Computed values

the tetragonal Mg2ZnN2 (211) surface (I4/mmm, no. 139) (terminated by Mg over N) was studied in r2SCAN meta-GGA, where its outward relaxation of surface Mg atoms relative to the slab center equals -0.07 Å. the hexagonal Ni2Si3 (10-13) surface (P63/mmc, no. 194) (terminated by Ni over NiSi) was studied in r2SCAN meta-GGA, where its outward relaxation of surface Ni atoms relative to the slab center equals -2.11 Å. As measured, Fe2(SO4)3 (R-3) has a formation enthalpy of -2583 kJ/mol (298.15 K). Within r2SCAN+U, rhombohedral ferric sulphate is found to have a ΔH_f of -1.60 eV per atom. Within HSE06 hybrid DFT, the point defect Pb_Zr in monoclinic Pb3ZrTi2O9 (Cm, no. 8) is found to have a transition level ε(2-/0) measured from the VBM of 1.80 eV and a transition level ε(2-/0) measured down from the CBM of 1.58 eV. Within r2SCAN meta-GGA, a dilute Ga impurity in fluorite-type nickel disilicide (remark: it replaces Si) is found to have a heat of solution ΔH_sol at the solubility limit of -0.17 eV and a change in volume on solute incorporation of 0.8 Å³ per solute atom. Within r2SCAN with HSE06 band edges, the point defect Ca_Al in beta-Ca3Al2N4 (remark: further charges may be stable) is found to have an unpaired-spin count for q = 0 of 1 and an unpaired-spin count for q = -1 of 0.00. the monoclinic Sr4Ga(CN2)N3 (010) surface (P21/c, no. 14) (terminated by half a plane of Sr over Sr) was studied in r2SCAN meta-GGA, where its onset of empty surface states below the bulk CB edge equals 1.07 eV and its tensile surface stress τ averaged over in-plane directions equals -0.1 N/m. Within r2SCAN meta-GGA, the (001) surface of Li2SnF6 (P42/mnm) (ending in LiF2 over SnF2, from the bulk band edges) is found to have an EA of 2.90 eV.